First-principles data

| formula | symmetry | case | method | remark | result |
|---|---|---|---|---|---|
| bare (110) face of molybdenum | - | reaction [C4H9S]* + Hf(NMe2)4 → NMe2* + [C4H9S]Hf(NMe2)3 (Hf(NMe2)4 = tetrakis(dimethylamido)hafnium) at a full inhibitor layer of butanethiol (bound by BuSH → C4H9S* + ½ H2; 5.9 per nm²), less one molecule per cell,, 1.54 nm² cell, gas at 10 Pa | transition-state theory on rev-vdW-DF2//r²SCAN+rVV10 | not checked against measurements; from a constrained structure, not a true saddle; the final products' energy is unknown; with estimated vibrations | log₁₀ of the net reaction rate per surface site (s⁻¹) at 150 °C, side reactions ignored -66.1; log₁₀ of the net reaction rate per surface site (s⁻¹) at 250 °C, side reactions ignored -54.6; log₁₀ of the net reaction rate per surface site (s⁻¹) at 350 °C, side reactions ignored -46.8 |
| loss of one H atom from adsorbed MoO(OH) to the surface, forming MoO2* and H*, on Si-terminated MoSi2(112) in the tetragonal phase | - | - | r²SCAN+rVV10//rev-vdW-DF2 | this method puts whole depositions too far uphill | surface reaction energy ΔE, each adsorbate in its own cell -0.79 eV |
| 4H-SiC | P63mc | C on Si's site next to Mg on Si's site, 4H polytype, charge 0, C1 but nearly Cs symmetry, local vibrational mode: the highest of 4, mainly a stretch of C-C | HSE06 at r²SCAN's lattice | the ground state's spin is unsure | wave number within the harmonic approximation 1272 cm^-1 |
| a Si dangling bond (backed by one Ge, one O and one Si) with added CH3 near the interface of HfO2/SiO2 on Si0.75Ge0.25(001) strained to Si | - | 0.6 Å into the Si0.75Ge0.25 from interface 1, the upper (001) face of Si0.75Ge0.25 against SiO2 | HSE06 | one site in one model; the site was built around H, so may be tight; a lower structure may be missing; not checked against measurements | CH3-radical binding energy (bound if >0), q = 0 before and after binding 2.69 eV; binding energy (positive if bound) relative to a free CH3 radical (Fermi level at the VBM of Si0.75Ge0.25) 2.42 eV; binding energy (positive if bound) relative to a free CH3 radical (Fermi level at mid-gap of Si0.75Ge0.25) 2.69 eV; binding energy (positive if bound) relative to a free CH3 radical (Fermi level at the CBM of Si0.75Ge0.25) 2.69 eV |
| free-standing (100) slab of tetragonal (P42/nmc) ZrO2 with 8 cation layers | - | indexed on a 3.6 × 3.6 × 5.2 Å cell, with 2 H2O taken up on each face per 37 Å² cell | one-shot HSE06 on r²SCAN+rVV10 orbitals and geometries | this method missed its lab check; sensitive to the arrangement of H; the k-mesh can miss a band edge | E_vac − E_VBM(bulk) averaged over both surfaces 6.34 eV |
| gas-phase dissociation Hf(NMe2)(OMe) → Hf(NMe2) + OCH3 | - | - | CCSD(T)//ωB97X-D3(BJ) | not checked against measurements | dissociation energy at 0 K 5.28 eV |
| GaP | F-43m | interstitial H at the antiphase boundary on (110), after sliding sideways from the ideal structure, charge +1 | r²SCAN (VASP) | not checked against measurements | segregation energy at the lowest-energy site in the fault (negative = bound) -0.728 eV |
| P-for-Mo substitution at the CSL interface of tetragonal MoSi2(110) and WC-type TaN(0001) (Ta-terminated) | - | one solute atom per 0.71 nm², matched at 4:9 surface cells, rotated by 0.1°, TaN strained by 2.8% and 2.5% | r2SCAN | not checked against measurements; an idealized interface, with no sites tried inside the TaN; the host has moments that may be an artifact; the conductor would break within itself first | ΔE_seg (substitutional site in bulk MoSi2 → TaN fracture surface, < 0 if bound) -7.14 eV |
| gas-phase ligand exchange TiCpCl3 + AlH3 → TiHCpCl2 + AlH2Cl | - | - | transition-state theory with Eckart tunneling on CCSD(T)//ωB97X-D3(BJ) | not checked against measurements; in ωB97M-V at 300 °C it's limited by collisions, so only an upper bound; overstated, as the saddle lies below the reactants; its basis overbinds saddles with such heavy atoms, so the barrier is probably too low | log₁₀[k∞(100 °C)/(cm³ molec⁻¹ s⁻¹)] -9.4; log₁₀[k∞(200 °C)/(cm³ molec⁻¹ s⁻¹)] -9.3; log₁₀[k∞(300 °C)/(cm³ molec⁻¹ s⁻¹)] -9.3; log₁₀[k∞(400 °C)/(cm³ molec⁻¹ s⁻¹)] -9.6 |
| uncovered W(110) vs. NH2/NH-terminated amorphous Si3N4 (4.3 and 4.3 per nm² respectively) | - | initial uptake of trichloro(cyclopentadienyl)hafnium after the inhibitor acetylacetone (enol) (100 Pa; a layer with a one-molecule gap in each cell wherever it stays), precursor at 10 Pa | transition-state theory on r²SCAN+rVV10 (no better than guessing on published processes) | this method missed its lab check on sticking probabilities; first steps on ideal surfaces, not a film's selectivity; one patch of a glass that a learned potential made; the slab has a lower form; this approach missed its lab check on selectivity; uptake on W(110) may be too high | log10 uptake rate on W(110) minus log10 uptake rate on Si3N4 at 150 °C 0.8; log10 uptake rate on W(110) minus log10 uptake rate on Si3N4 at 250 °C 1.7; log10 uptake rate on W(110) minus log10 uptake rate on Si3N4 at 350 °C 2.5 |
| wurtzite GaN | P63mc | Cu on Ga's site, charge 0, spin 1, about Cs symmetry, nucleus: Ga with 4 N at 1.94 to 1.96 Å, 3.23 Å from the atom with the most spin | r²SCAN on HSE06 geometries | the isotropic part lacks core polarization; in a test radical the isotropic part was over 25% off the all-electron value | isotropic hyperfine parameter a(⁶⁹Ga) -21.8 MHz; Ga-69 dipolar hyperfine constant A_dip (A∥ = A_iso + 2A_dip) 1.24 MHz |
| the gas-phase dissociative ionization e⁻ + ScBr3 → ScBr2 + Br⁺ + 2 e⁻ | - | - | CCSD(T)//ωB97X-D3(BJ) | not checked against measurements | thermodynamic threshold energy at 0 K 16.35 eV |
| isolated neutral Br–Nb diatomic system | - | lowest electronic state found, relative to the separate atoms | scalar-relativistic LDA | not checked against measurements | energy relative to the separated atoms at R = 1.3 Å 48.46 eV; energy relative to the separated atoms at R = 1.4 Å 30.11 eV; energy relative to the separated atoms at R = 1.5 Å 17.96 eV; energy relative to the separated atoms at R = 1.6 Å 9.859 eV; energy relative to the separated atoms at R = 1.8 Å 0.943 eV; energy relative to the separated atoms at R = 2 Å -2.888 eV |
| bare (110) face of tungsten | - | reaction HfCp(NMe2)3 → C11H22HfN3* + H* (by C-H scission; HfCp(NMe2)3 = (cyclopentadienyl)tris(dimethylamido)hafnium) at a full inhibitor layer of methanesulfonic acid (bound by MeSO3H → CH3SO3* + ½ H2; 6.1 per nm²), 1.48 nm² cell | rev-vdW-DF2//r²SCAN+rVV10 | not checked against measurements; an inhibitor lifts off the surface, over an unknown barrier; an unconfirmed saddle; includes a rearrangement of the surface; the inhibitors move aside, over an unknown barrier | ETS − E(separated reactants) 0.64 eV; activation barrier relative to the adsorbed state 1.37 eV; ΔETS, inhibited minus uninhibited surface, each at its best site 3.31 eV |
| gas-phase reaction Zn(NHtBu)2 → Zn(NH2)(NHtBu) + Me2C=CH2 | - | - | CCSD(T)//PBE0-D3(BJ) | not checked against measurements | reaction enthalpy at 298 K 67.2 kJ mol⁻¹ |
| α-cristobalite SiO2(101) with 4.9 Q³ silanols/nm² | - | C atom (in a molecule with no bond to the surface; bonded to 3 H and C) of intact adsorbed BuSH, coverage 0.61 per nm² | PBEsol ΔSCF on r²SCAN+rVV10 geometries | its lab check passed, but had no case like this | BE(C 1s) relative to E_vac of the surface prior to adsorption (single-line experimental calibration) 289.91 eV |
| bare Ru(0001) | - | bis(ethylcyclopentadienyl)ruthenium adsorbed on a full inhibitor layer of benzotriazole (bound by benzotriazole → C6H5N3*; 1.9 per nm²), 1.57 nm² cell, gas at 10 Pa | transition-state theory on rev-vdW-DF2//r²SCAN+rVV10 | not checked against measurements; with estimated vibrations | log10(equilibrium coverage) of the molecularly adsorbed species at 250 °C, as a fraction of sites and with reactions neglected -6.1 |
| a-In-Ga-O (cation ratio In:Ga = 1:5) | - | O atom (neighbours Ga at 1.86 Å (which has 4 O), Ga at 1.89 Å (5 O), In at 2.15 Å (4 O); 5.02 Å from the defect) at an O vacancy holding one H (charge 0; as H on metal; the missing O was bonded to 3 Ga; nearest metals Ga at 1.7 Å, Ga at 1.9 Å, Ga at 2.2 Å, In at 3.1 Å and Ga at 3.4 Å) | HSE06 on r²SCAN geometries | not checked against measurements; a learned potential made the glass; this form is never the stable one in HSE06 | ¹⁷O isotropic hyperfine coupling constant -95.0 MHz; ¹⁷O HFC tensor principal value of least magnitude -82.0 MHz; principal ¹⁷O hyperfine coupling constant of intermediate magnitude -82.0 MHz; principal value of A(¹⁷O) with the largest magnitude -121 MHz |
| Si2N2O | Cmc21 | N on O's site next to a vacancy of O, charge +2, spin 1/2, about Cs symmetry, nucleus: Si with 1 O at 1.61 Å and 3 N at 1.70 to 1.75 Å, 4.18 Å from the atom with the most spin, mean of 2 alike | r²SCAN on HSE06 geometries | the isotropic part lacks core polarization | ²⁹Si Fermi contact term -3.51 MHz; A_dip(²⁹Si) (A∥ = A_iso + 2A_dip) -0.66 MHz |
| gaseous CrBr4 | - | name: chromium tetrabromide | B2GP-PLYP-D3(BJ)//ωB97X-D3(BJ) | not checked against measurements | anion vertical electron detachment energy (VEDE) 4.46 eV |
| titanium monosilicide (TiSi) | Pnma | Ti lattice sites left vacant at random, 12.0 per 100 lattice sites, or 24% of the Ti sites | LDA on PBEsol geometries | - | N(EF) 0.58 states/(eV atom) |
| W-substitutional Fe in freestanding ML 2H-WS2 | - | - | dielectric-dependent range-separated hybrid r²SCAN | - | thermodynamically stable charge state with the Fermi level at mid-gap 0.00 e; upper limit of the stable charge-state range 1 e; smallest stable q (signed) -2 e |
| e + MoOF2 → O + MoF2+ + 2e (dissociative ionization, gas phase) | - | - | r²SCAN-D4//ωB97X-D3(BJ) | not checked against measurements | thermodynamic threshold energy at 0 K 15.77 eV |
| amorphous In-Ga-Zn oxide (In:Ga:Zn = 2:1:1) | - | Zn atom (bonded to 4 O; 3.10 Å from the defect) at interstitial H (charge -1; as H on metal; nearest metals In at 1.8 Å, Zn at 2.0 Å, In at 2.8 Å, In at 2.9 Å and Ga at 2.9 Å) | HSE06 on r²SCAN geometries | such values missed their lab check; a learned potential made the glass; usually not the lowest form at this charge | ⁶⁷Zn C_Q 15.0 MHz |